Simulation summary

Pd14ZnAs in Amm2, No. 38, neutral Zn-on-Pd antisite defect (Zn_Pd) (site 1 of 7), 32-atom cell, from the pure elements
functional: r2SCAN meta-GGA
formation energy: -1.43 eV

Ca4ZnSn2 in R-3m, No. 166, neutral H interstitial (H_i), 28-atom cell, from the pure elements
functional: AM05
remark: doubtful: it includes the strain energy of another functional's geometry
formation energy: 0.17 eV

NaAg2PS4 in I-42m, neutral Ag-on-P antisite, 32-atom cell, from the pure elements
functional: DFT (PBEsol)
formation energy: 4.30 eV

K3WS4 in I-43m, neutral K vacancy, 32-atom cell, from the pure elements
functional: optB88-vdW
remark: doubtful: it includes the strain energy of another functional's geometry
formation energy: 1.19 eV

TaVRuAl in F-43m, neutral V-on-Ru antisite, 32-atom cell, from the pure elements
functional: MACE-MPA-0+D3(BJ) (machine-learned potential)
formation energy: 1.06 eV

Pd3Au4Bi in I4/mmm, No. 139, neutral vacancy on the Pd sublattice (V_Pd) (next to 8 Au and 4 Bi), 32-atom cell, from the pure elements
functional: SOGGA
remark: doubtful: it includes the strain energy of another functional's geometry
formation energy: 0.60 eV

Sc2HfNiCu2Al3 in Cm, No. 8, neutral Ni-on-Cu antisite defect (Ni_Cu), 27-atom cell, from the pure elements
functional: HSE06 hybrid DFT
remark: doubtful: it includes the strain energy of another functional's geometry
formation energy: -0.72 eV

PdAg3 in Pmmn, neutral Pd-on-Ag antisite (site 2 of 2), 32-atom cell, Pd-rich
functional: r2SCAN meta-GGA
formation energy: -0.14 eV

MgLa2Ni4Ge3 in P-4m2, No. 115, neutral vacancy on the Ge sublattice (V_Ge) (4-fold site), 30-atom cell, from the pure elements
functional: DFT (PBEsol)
formation energy: 3.33 eV

Co3Ni4Al7 in Pm, No. 6, neutral vacancy on the Co sublattice (V_Co) (site 2 of 3), 28-atom cell, from the pure elements
functional: r2SCAN meta-GGA
formation energy: 0.92 eV

La3RhIn3Si2 in P31m, No. 157, neutral vacancy on the Si sublattice (V_Si), 27-atom cell, from the pure elements
functional: AM05
remark: doubtful: it includes the strain energy of another functional's geometry
formation energy: 1.65 eV

NaCdSbS3 in C2/c, neutral S vacancy (4-fold site), 24-atom cell, from the pure elements
functional: AM05
remark: doubtful: it includes the strain energy of another functional's geometry
formation energy: 1.88 eV

MoIrCo2 in P4/mmm, No. 123, neutral Ir-on-Mo antisite defect (Ir_Mo), 32-atom cell, from the pure elements
functional: r2SCAN meta-GGA
formation energy: 0.55 eV

Nb3MoRu2 in P4/mmm, No. 123, neutral Ru-on-Nb antisite defect (Ru_Nb) (14-fold site), 24-atom cell, from the pure elements
functional: PET-OMat-S (machine-learned potential)
formation energy: 1.01 eV

Sr2Pt3AgAl4 in P-4m2, No. 115, neutral vacancy on the Sr sublattice (V_Sr), 30-atom cell, from the pure elements
functional: PET-MAD-S 1.6 (machine-learned potential)
formation energy: 3.33 eV

InGaAl4P6 in P3m1, No. 156, neutral Al-on-In antisite defect (Al_In), 48-atom cell, from the pure elements
functional: r2SCAN meta-GGA
formation energy: -1.00 eV

CoNi3Ge2Si2 in Amm2, No. 38, neutral vacancy on the Si sublattice (V_Si) (10-fold site), 32-atom cell, from the pure elements
functional: GAM
remark: doubtful: it includes the strain energy of another functional's geometry
formation energy: 3.60 eV

La3PdAl3Si2 in P31m, No. 157, neutral N interstitial (N_i), 27-atom cell, from the pure elements
functional: DFT (PBEsol)
formation energy: -1.64 eV

Ca3MgIn12 in P4/mmm, No. 123, neutral Ca self-interstitial (Ca_i), 32-atom cell, from the pure elements
functional: DFT (PBEsol)
formation energy: 0.41 eV

ordered Mg0.5Zn0.5O in P63mc, No. 186, neutral Cu interstitial (Cu_i), 32-atom cell, from the pure elements
functional: r2SCAN meta-GGA
formation energy: 4.32 eV

Mg3Sc4Hf in P4/mmm, No. 123, neutral vacancy on the Sc sublattice (V_Sc) (next to 8 Mg and 4 Sc), 32-atom cell, from the pure elements
functional: DFT (PBEsol)
formation energy: 1.55 eV

ordered Hf0.75Zr0.25C in P4/mmm, No. 123, neutral H interstitial (H_i), 32-atom cell, from the pure elements
functional: r2SCAN meta-GGA
formation energy: 0.78 eV

TaCo4Cu in F-43m, neutral Co vacancy, 24-atom cell, from the pure elements
functional: r2SCAN meta-GGA
formation energy: 1.07 eV

Ti3Co in Cmcm, No. 63, neutral O interstitial (O_i), 24-atom cell, Co-rich
functional: r2SCAN meta-GGA
formation energy: -3.80 eV

SrAg2Zn in R3m, neutral Ag interstitial, 32-atom cell, from the pure elements
functional: HSE06 hybrid DFT
remark: doubtful: it includes the strain energy of another functional's geometry
formation energy: 0.23 eV

Ba2Ga3Si in P-6m2, No. 187, neutral Ba self-interstitial (Ba_i), 24-atom cell, from the pure elements
functional: PET-OMat-S (machine-learned potential)
formation energy: 2.61 eV

Ga4AlAsSb4 in Cm, neutral Ga vacancy (site 4 of 4), 30-atom cell, from the pure elements
functional: r2SCAN meta-GGA
formation energy: 2.63 eV

ordered Cd0.6Hg0.4Te in Cm, No. 8, neutral Te-on-Hg antisite defect (Te_Hg) (site 2 of 2), 30-atom cell, from the pure elements
functional: SOGGA
remark: doubtful: it includes the strain energy of another functional's geometry
formation energy: 1.45 eV

As2SSe2 in R-3m, No. 166, neutral As-on-S antisite defect (As_S), 35-atom cell, from the pure elements
functional: r²SCAN+D4
remark: doubtful: it includes the strain energy of another functional's geometry
formation energy: 0.97 eV

SnPt3Se8 in P-3m1, neutral Se vacancy (site 1 of 4), 36-atom cell, from the pure elements
functional: PET-OMAD-S (machine-learned potential)
remark: doubtful: it includes the strain energy of another functional's geometry
formation energy: 1.98 eV

ordered CsBr0.6I0.4 in C2/m, No. 12, neutral F interstitial (F_i), 30-atom cell, from the pure elements
functional: vdW-DF2
remark: doubtful: it includes the strain energy of another functional's geometry
formation energy: -1.55 eV

Hf4S2Se5Te in Pm, neutral Te vacancy, 48-atom cell, from the pure elements
functional: rMS-RPBEl
remark: doubtful: it includes the strain energy of another functional's geometry
formation energy: 1.95 eV